Calculated properties

According to MACE-MPA-0 (machine-learned potential), an aluminum substitutional on bismuth in BiRh₂ (Fm-3m) (1/8 substitution) has a substitution energy of -1.62 eV.
At the PBEsol level, chlorine on the bromine site ($\mathrm{Cl_{Br}}$) in NaCl-type lithium bromide (site fraction 1/16) shows a substitution energy of -0.34 eV.
According to PBE, manganese on the iron site ($\mathrm{Mn_{Fe}}$) in LiFeP (P4/nmm, no. 129) (site fraction 1/8) (remark: doubtful: it includes the strain energy of another functional's geometry) has a substitution energy of 0.22 eV.
At the r2SCAN level, gold on the rhodium site ($\mathrm{Au_{Rh}}$) in Li$_2$RhGa (F-43m, no. 216) (site fraction 1/8) (remark: doubtful) shows a substitution energy of -0.04 eV.
According to LDA, rhenium on the molybdenum site ($\mathrm{Re_{Mo}}$) (next to 6 S) in Mo$_2$S$_3$Te (P3m1, no. 156) (site fraction 1/8) (remark: doubtful: it includes the strain energy of another functional's geometry) has a substitution energy of 1.85 eV.
According to PBE+D3(BJ), Bi substituting for W (site 2 of 2) in W2Mo2SSe7 (P3m1) (1 in 6) has a substitution energy of 4.71 eV.
At the SevenNet-0 (machine-learned potential) level, germanium on the bismuth site ($\mathrm{Ge_{Bi}}$) in SnBiSbTe$_4$ (R3m, no. 160) (site fraction 1/4) (remark: doubtful: it includes the strain energy of another functional's geometry) shows a substitution energy of 0.43 eV.
At the PET-OMat-S (machine-learned potential) level, bromine on the tellurium site ($\mathrm{Br_{Te}}$) in Hf$_3$Se$_4$Te$_2$ (P-3m1, no. 164) (site fraction 1/8) (remark: doubtful: it includes the strain energy of another functional's geometry) shows a substitution energy of -0.82 eV.
According to LDA, chlorine on the selenium site ($\mathrm{Cl_{Se}}$) (next to 3 Mo) in TaMoS$_2$Se$_2$ (P3m1, no. 156) (site fraction 1/8) (remark: doubtful: it includes the strain energy of another functional's geometry) has a substitution energy of 0.09 eV.
At the SevenNet-0+D3(BJ) (machine-learned potential) level, C substituting for N (site 1 of 2) in beta-Si3N4 (P63/m) (1 in 16) shows a substitution energy of 3.82 eV.
At the rVV10 level, antimony on the molybdenum site ($\mathrm{Sb_{Mo}}$) (next to 6 S) in Mo$_3$CrS$_4$Se$_4$ (P3m1, no. 156) (site fraction 1/9) shows a substitution energy of 4.59 eV.
According to LDA, antimony on the silicon site ($\mathrm{Sb_{Si}}$) in low cristobalite (silicon dioxide) (site fraction 1/8) (remark: doubtful: it includes the strain energy of another functional's geometry) has a substitution energy of 6.83 eV.
At the PET-OMat-S (machine-learned potential) level, tellurium on the antimony site ($\mathrm{Te_{Sb}}$) in Al$_4$P$_2$AsSb (R3m, no. 160) (site fraction 1/4) shows a substitution energy of -0.42 eV.
According to MACE-MPA-0 (machine-learned potential), bromine on the selenium site ($\mathrm{Br_{Se}}$) (site 2 of 2) in KSbSe$_2$ (P2/c, no. 13) (site fraction 1/16) has a substitution energy of -0.68 eV.
According to r2SCAN, iron on the tungsten site ($\mathrm{Fe_{W}}$) (site 1 of 2) in W$_3$MoSi$_8$ (Cmmm, no. 65) (site fraction 1/9) (remark: doubtful) has a substitution energy of 1.31 eV.
At the PBEsol+D3 level, fluorine on the oxygen site ($\mathrm{F_{O}}$) in CdIn$_2$O$_4$ (cadmium indium oxide) (I4$_1$/amd, no. 141) (site fraction 1/16) (remark: doubtful: it includes the strain energy of another functional's geometry) shows a substitution energy of -0.56 eV.